Simulation summary

rhombohedral Ga3AlB3N7 (#160) (at 4 GPa) was studied in PBEsol, where its calculated energy gap equals 2.61 eV.
tetragonal CaCuGeH (#129) was studied in PBEsol, where its calculated energy gap equals 0.00 eV.